Crystal & Symmetry & System & Method & Remark & Volume [A^3/atom] \\
\hline
TaNbW$_{2}$B$_{2}$ & Pm, #6 & - & r2SCAN+D3(BJ)-ATM & - & 13.6 \\
MgCd3Hg2S6 & P3m1 & - & r2SCAN+D3(BJ)-ATM+SOC & - & 24.8 \\
NiIr7 & Fm-3m & - & r²SCAN & - & 13.9 \\
Ga$_{2}$Al$_{2}$P$_{3}$Sb & C2, #5 & at 1.5 GPa & GFN1-xTB (tight binding) & - & 22.4 \\
CdHg$_{2}$MnS$_{4}$ & Cm, #8 & - & HSE06 & not the ground state & 24.9 \\
Rb2TiF4Cl2 & C2/m & - & SevenNet-0 (machine-learned potential) & - & 22.4 \\
HfZrV$_{10}$ & C2/m, #12 & +1.6% biaxial strain in the (001) plane & PBEsol & - & 14.5 \\
MgCdO$_{2}$ & R-3m, #166 & - & LAK & - & 11.5 \\
SrMg$_{2}$SbBi & P3m1, #156 & - & PBEsol+D3(BJ) & - & 29.1 \\
Nb2Co3Ni3 & C222 & - & MS0 & - & 12.1 \\
SrMgCu$_{2}$Ga$_{2}$ & P-3m1, #164 & - & PET-OMAD-S (machine-learned potential) & - & 19.1 \\
Ag$_{2}$CuIn & Pmmm, #47 & - & BEEF-vdW & - & 18.2 \\